Computed values

The etch step (*O)SiF3 + HBr(g) → *OH + SiBrF3(g) (HBr breaking the last Si-O back bond; once the site has reacted with 2 HF) on α-cristobalite SiO2(101) with 4.9 single silanols per nm² (1.63 nm² cell) was studied in HSE06-D3(BJ)//r2SCAN+rVV10 with a ωB97M-V cluster correction (remark: r2SCAN+rVV10 missed its lab check on barriers; a higher saddle may lie on the way; the saddle covers only a later part of the step), where its activation energy Ea referenced to the path's starting point equals 1.28 eV, its barrier height relative to the separated reactants equals 1.03 eV and its overall barrier height (greatest energy of any state above any preceding one, desorption steps included) equals 1.28 eV.

Within HSE06-D3(BJ)//r2SCAN+rVV10, the reaction N-H* + MoO2Br2 → N-MoO2Br* + HBr on amorphous Si3N4 with 4.3 NH2 and 4.3 NH per nm² (1.16 nm² cell) (remark: r2SCAN+rVV10 missed its lab check on barriers; its edge-sharing tetrahedra may be unusually reactive; one patch of a glass that a learned potential made; the slab has a lower form) is found to have an energy barrier with respect to the adsorbed state of 0.52 eV and a TS energy relative to separated reactants of -1.28 eV.

The etch step (*Ge)2SiCl2 + Cl2(g) → (*Ge)SiCl3 + *GeCl (Cl2 breaking the Si-Ge back bond; once the site has reacted with 1 Cl2; Ge in place of three of the site's Si neighbours) on Si(100) 2×1 with both atoms of every dimer bearing one Cl (A = 1.18 nm² per surface cell) was studied in ωB97M-V//r2SCAN+rVV10 (remark: r2SCAN+rVV10 missed its lab check on barriers; a lower path may exist; includes the strain of a crowded layer), where its reaction barrier with respect to the adsorbed reactant equals 0.71 eV, its TS energy relative to separated reactants equals 0.49 eV, its transition-state energy relative to the final state, ETS − EFS equals 3.09 eV and its overall barrier (largest rise from any state to a later one) equals 0.71 eV.

The reaction O-H* + SnCl4 → O-SnCl3* + HCl (first ligand exchange) on hydroxylated β-Ga2O3(010), with 5.8 terminal OH and 5.8 bridging OH per nm² (1.37 nm² cell) was studied in HSE06-D3(BJ)//r2SCAN+rVV10 (remark: r2SCAN+rVV10 missed its lab check on barriers; the saddle covers only part of the step), where its activation energy with respect to the adsorbed reactant equals 1.36 eV, its transition state energy with respect to the isolated reactants equals -0.53 eV, its Eb,rev referenced to the adsorbed products equals 0.10 eV and its overall kinetic barrier for reaction and desorption (largest cumulative climb between any state and a later one) equals 1.42 eV.

Within r2SCAN+rVV10, the reaction O-H* + HfCl4 → O-HfCl3* + HCl (first ligand exchange) on 4H-SiC(0001), with one OH on each top Si atom (lateral cell area of 0.98 nm²) (remark: this method missed its lab check on barriers; on the hexagonally stacked one of this polytype's two terraces) is found to have an activation energy with respect to the adsorbed reactant of 0.29 eV, a transition state energy with respect to the isolated reactants of -0.84 eV, an Eb,rev referenced to the adsorbed products of 0.59 eV and an overall kinetic barrier for reaction and desorption (largest cumulative climb between any state and a later one) of 0.39 eV.

Within r2SCAN on r2SCAN+rVV10 geometries, the reaction P-O + H2O → P-OH + H-O of one molecule with one P-O bond in phosphosilicate glass (PSG) with P:Si = 1:8 (Si32P4O74 model) (one typical scissile bond of 1.54 Å, first coordination shell of the attacked P: 4 O, of the leaving O: 1 P and 1 Si subtending 157°) (remark: barely checked against measurements; the glass is a bond-switching model; other bonds change too; probably about 0.2 eV too low, to judge by coupled cluster on molecules; the highest of 2 saddles; the H passes by way of another atom; includes the molecule's move from another atom, where it may react more easily; a higher saddle may lie on the way) is found to have a reaction barrier measured from the molecule's most stable state beside the bond of 1.04 eV.

The reaction Mo(C6H6)2 → C12H11Mo* + H* (by C-H scission) on Cu2O(100) with 5.6 bridging OH/nm² (model of native copper oxide) (slab cell with a surface area of 1.43 nm²) was studied in optB88-vdW//r2SCAN+rVV10 (remark: r2SCAN+rVV10 missed its lab check on barriers; a lower path may exist), where its energy barrier with respect to the adsorbed state equals 1.65 eV.

Within optB88-vdW//r2SCAN+rVV10, the reaction O-H* + Hf(MeCp)2Me2 → O-Hf(MeCp)Me2* + MeCpH (Hf(MeCp)2Me2 = dimethylbis(methylcyclopentadienyl)hafnium) at a full inhibitor layer of aniline (bound by aniline + OH* → C6H6N* + H2O; 4.2 per nm²) on amorphous HfO2 with 6.7 OH per nm² (1.19 nm² cell) (remark: not checked against measurements; crowded by its periodic images; from a constrained structure, not a true saddle; one patch of a glass that a learned potential made) is found to have an energy barrier with respect to the adsorbed state of 6.60 eV.

The reaction Ru(dmbd)(CO)3 → C9H9O3Ru* + H* (by C-H scission; Ru(dmbd)(CO)3 = tricarbonyl(2,3-dimethylbutadiene)ruthenium) on clean W(110) (slab cell with a surface area of 1.13 nm²) was studied in optB88-vdW//r2SCAN+rVV10 (remark: r2SCAN+rVV10 missed its lab check on barriers), where its energy barrier with respect to the adsorbed state equals 0.97 eV and its TS energy relative to separated reactants equals -3.77 eV.

The etch step Br2(g) → Br (on 1 Ga) + Br (on 1 N) (Br2 breaking its Br-Br bond) on clean (10-10) facet of GaN (0.99 nm² slab model) was studied in rev-vdW-DF2//r2SCAN+rVV10 (remark: not checked against measurements; a lower path may exist), where its reaction barrier measured from the adsorbed initial state equals 0.08 eV, its barrier height relative to the separated reactants equals -1.21 eV and its back-reaction barrier equals 0.67 eV.

Within ωB97M-V//r2SCAN+rVV10, the reaction AsH3(g) + H* → AsH2* + H2(g) (exchange with a surface group; the two bonds swap partners) at a surface Ge atom next to Ge on H-passivated Si(001)-(2×1) (lateral cell area of 2.36 nm²) (remark: not checked against measurements) is found to have an activation energy with respect to the adsorbed reactant of 2.36 eV, a transition state energy with respect to the isolated reactants of 2.12 eV, an Eb,rev referenced to the adsorbed products of 2.63 eV and an overall kinetic barrier for reaction and desorption (largest cumulative climb between any state and a later one) of 2.36 eV.

The reaction O-H* + Hf(MeCp)2Me2 → O-Hf(MeCp)Me2* + MeCpH (Hf(MeCp)2Me2 = dimethylbis(methylcyclopentadienyl)hafnium) on a-Al2O3 (7.2 OH/nm²) (slab cell with a surface area of 2.22 nm²) was studied in HSE06-D3(BJ)//r2SCAN+rVV10 (remark: r2SCAN+rVV10 missed its lab check on barriers; includes a surface proton's move; one patch of a glass that a learned potential made; the slab has a lower form), where its energy barrier with respect to the adsorbed state equals 0.97 eV.

Within r2SCAN+rVV10, the reaction Cl* + H* → HCl(g) (recombinative desorption) at neighbouring atoms of two dimers in one row (Si-Cl and Sn-H) on otherwise H-covered Si(001)-2×1 (2.36 nm² cell) (remark: this method missed its lab check on barriers; the saddle may be that of another motion) is found to have an activation energy of 2.25 eV, an Eb,rev referenced to the adsorbed products of 0.04 eV and an overall kinetic barrier for reaction and desorption (largest cumulative climb between any state and a later one) of 2.55 eV.

Within rev-vdW-DF2//r2SCAN+rVV10, the reaction N-AlMe(OiPr)* + NH2 → N-Al(OiPr)(CH2)* + NH3 (hydrogen abstraction by a radical; following N-H* + AlMe2(OiPr) → N-AlMe(OiPr)* + CH4; the grafted Al is bonded to one N and one NH2 of the surface) on AlN(10-10) with NH2 and H coadsorbed on all surface Al and N sites, respectively (one per site) (lateral cell size 0.93 nm²) (remark: not checked against measurements) is found to have a ΔE‡ relative to the adsorbed reactants of 0.06 eV, an ETS relative to the separated reactants of -0.19 eV, a reverse activation barrier Ea,r with respect to the adsorbed products of 0.56 eV and an overall kinetic barrier (largest E_later − E_earlier over all pairs of states, counting desorption) of 0.23 eV.

Within RPBE//r2SCAN+rVV10, the reaction RuO4 → RuO3* + O* on Ru(0001)-(2×2)-O (0.25 ML, hcp sites) (slab cell with a surface area of 1.01 nm²) (remark: r2SCAN+rVV10 missed its lab check on barriers; a lower, reacted state exists; its electronic state is in doubt) is found to have an energy barrier with respect to the adsorbed state of 0.30 eV.

The reaction pyrrole → NC4H4* + H* (by N-H scission) on bare Mo(110) (1.12 nm² cell) was studied in RPBE//r2SCAN+rVV10 (remark: r2SCAN+rVV10 missed its lab check on barriers), where its energy barrier with respect to the adsorbed state equals 0.91 eV and its TS energy relative to separated reactants equals 0.04 eV.